monoclinic HgZnSSe (space group Pm, #6), (010) facet, 14.1 Å film by DFT-LDA -> calculated bandgap energy 0.82 eV
monoclinic dithallium tritelluride (space group C2/c, #15), (010) facet, 6.5 Å film by HSE06 hybrid DFT -> valence band maximum below the vacuum level 4.85 eV
tetragonal Co₂TlSe₂ (space group I4/mmm, #139), (101) facet, 7.3 Å film by BEEF-vdW (remark: doubtful: it includes the strain energy of another functional's geometry) -> E_surf 0.41 J m⁻²
monoclinic Fe₃Ni₇ (space group C2/m, #12), (100) facet, 12.4 Å film by GGA-PBEsol -> E_surf 2.71 J m⁻²
trigonal NbMn₈Ru₃ (space group P3m1, #156), neutral Mn antisite on the Ru site (Mn_Ru) (next to 12 Mn, 1 Nb and 3 Ru), 36-atom cell, from the pure elements by GGA-PBEsol -> E_f 0.21 eV
orthorhombic Ga₂NP (space group Pmc2₁, #26), (110) facet, 6.1 Å film by HISS -> calculated bandgap energy 3.13 eV
tetragonal TiNb₄Ge₃ (space group I4/mcm, #140), (101) facet, 9.0 Å film by HSE06 hybrid DFT -> DOS near EF (about ±0.2 eV) 0.412 states/eV per atom
triclinic PdGaF₆ (space group P-1, #2), neutral Ga-site vacancy (V_Ga), 32-atom cell by SOGGA -> DOS near EF (about ±0.4 eV) 0.478 states/eV per atom
rhombohedral Zr₃NbS₈ (space group R-3m, #166), isolated sheet, 2 layers by rVV10 -> DOS near EF (about ±0.2 eV) 0.424 states/eV per atom
orthorhombic VWAsP (space group Pmn2₁, #31), (100) facet, 9.8 Å film by PBEsol+DMFT -> maximum dynamically screened moment of a d shell in the paramagnetic state 0.625 μB, highest instantaneous on-site magnetic moment of the d electrons 1.997 μB, mass enhancement m*/m 1.279
B1 silver(I) chloride, (001) facet, 8.2 Å film by PBE0@PBE -> valence band maximum below the vacuum level 7.03 eV [experiment: AgCl (Fm-3m): ionisation energy 6 eV (photoemission threshold)]
monoclinic In₃Ga₂P₃Sb₂ (space group Cm, #8), (010) facet, 6.3 Å film by HISS -> CBM depth below vacuum 4.52 eV
hexagonal ZrFe₆P₄ (space group P-6m2, #187), neutral P-site vacancy (V_P) (6-fold site), 33-atom cell by DFT-LDA -> DOS near EF (about ±0.4 eV) 0.938 states/eV per atom, degree of spin polarisation around EF -8.46 %, total spin magnetic moment of the cell 3.006 μB, maximum local spin moment 0.991 μB
MoRh2 (space group Cmcm), neutral Rh vacancy (next to 6 Mo and 6 Rh), 36-atom cell by GGA-PBEsol -> DOS near EF (about ±0.4 eV) 0.793 states/eV per atom
tetragonal Sr₂IrAuC (space group P4/mmm, #123), Ba atom occupying a Sr lattice site (Ba_Sr), 1 in 12 by vdW-DF-cx -> DOS near EF (about ±0.4 eV) 0.353 states/eV per atom
Au4CuGa (space group Cmmm) by GGA-PBEsol -> ΔHf -0.10 eV/atom
triclinic Ba₂Ag₂Se₃ (space group P-1, #2), Pb atom occupying an Ag lattice site (Pb_Ag) (site 2 of 2), 1 in 8 by r2SCAN meta-GGA -> lattice parameter along the a axis 4.424 Å, cell parameter along the b axis 8.532 Å, lattice constant c 11.56 Å, mean dopant–neighbour distance over the 6 closest atoms 3.099 Å, relative change in mean atomic volume 2.784 %
RbAu3Si (space group R3), neutral Au vacancy, 35-atom cell, from the pure elements by DFT-LDA (remark: doubtful: it includes the strain energy of another functional's geometry) -> E_f 0.24 eV
La4As2TeS (space group Imma), (110) surface, 12.2 Å film by HISS -> calculated bandgap energy 0.00 eV
Ag3CuF8 (space group R-3m), Au substituting for Cu, 1 in 4 by SCAN+rVV10 -> calculated energy gap between occupied and unoccupied states 0.000 eV
YSc3AlN5 (space group Imm2) by GGA-PBEsol -> calculated bandgap energy 0.15 eV
tetragonal La₅Ag₄Zn (space group P4/mmm, #123) by MACE-MPA-0 (machine-learned potential) -> volume per atom 27.9 A^3/atom
monoclinic Na₃LuAs₂ (space group C2/m, #12) by DFT-LDA -> calculated bandgap energy 0.51 eV
rhombohedral Sb₂SSe₂ (space group R-3m, #166), isolated sheet, 1 layer by rev-vdW-DF2 -> valence band maximum below the vacuum level 5.65 eV